Calculated properties

According to r2SCAN, AsPu2S (R-3m, No. 166) has an unscreened Drude plasma energy of 1.01 eV, an unscreened plasma energy (minimum over polarisation directions) of 0.16 eV, a position of the lowest plasmon resonance of 13.49 eV, a solar absorptance at zero transmittance of 58 %, a T_vis of a 10 nm film of 45 % and a width of the energy range where the principal components of Re ε differ in sign of 0.00 eV.

At the r2SCAN level, AgBa2CuF2Te2 (P-4m2, No. 115) shows an electron effective mass mn* (density of states) of 0.42 m0, an effective DOS Nc (T = 300 K) of 6.9e+18 cm^-3, an E_CB2 − E_CB1 of 0.41 eV, an effective mass of a hole (m*h) of 0.77 m0, a m*_DOS,h of 2.8 m0 and an effective density of states for holes at T = 300 K of 1.2e+20 cm^-3.

According to r2SCAN, B10Cs2K2O17 (C2/c, No. 15) has a C46 of -7.2 GPa.

According to r2SCAN+U, Bi3Mn2O7 (P21) has an O 2p orbital occupancy per atom of 5.0 and an occupied O 2p band centre relative to the VBM of -3.15 eV.

According to r2SCAN, Zr2PtSi2 (zirconium platinum silicide) (C2/m, No. 12) has a DOS at the Fermi level of 0.46 per eV per atom.

According to r2SCAN, the Pd-Au compound PdAu (C2/m, No. 12) has a σ_abs/V for a small spherical nanoparticle in water at λ = 400–700 nm of 20 μm²/μm³ and a σ_abs/V for a small spherical nanoparticle in water at λ = 700–1350 nm of 4.6 μm²/μm³.

According to r2SCAN, La2Cu5Ga3 (Ibam) has a width of the energy range where the principal components of Re ε differ in sign of 0.00 eV and a ⟨ε2^inter⟩ (800–2500 nm) of 45.

According to r2SCAN+rVV10 shifted to the HSE06 gap, CsNd2Ag3Te5 (cesium neodymium silver telluride) (Cmcm, No. 63) has a refractive index na at 589 nm of 3.73, a refractive index at 589 nm for light polarized along b of 3.60 and a real part of the refractive index for E ∥ c at 589 nm of 3.82.